Computed values

AlCo2RuC (P4/mmm) / optPBE-vdW / volume: 11.3 Å³/atom